Computed values

CrVO$_3$(OH) [P2$_1$, monoclinic] by r²SCAN+U+rVV10 -> heat of formation -2.14 eV per atom
Cs$_3$V$_2$Br$_7$ [Cmmm, orthorhombic] by r2SCAN meta-GGA -> heat of formation -1.70 eV per atom
LaYCu$_2$Te$_4$ [C2/m, monoclinic] by DFT (PBEsol) -> heat of formation -0.93 eV per atom
MnAsTe [P2$_1$/c, monoclinic] by r2SCAN meta-GGA -> heat of formation -0.30 eV per atom
Cu$_2$V$_2$O$_7$ [C2/m, monoclinic] by DFT (PBEsol) -> heat of formation -1.69 eV per atom
HoMgPd [P-62m] by r2SCAN meta-GGA -> heat of formation -0.71 eV per atom
Ba$_2$B$_2$O$_3$F$_4$ [R32, rhombohedral] by HSE06 hybrid DFT -> heat of formation -3.31 eV per atom
TiNi2P2 [P-3m1] by r²SCAN+rVV10 -> heat of formation -0.87 eV per atom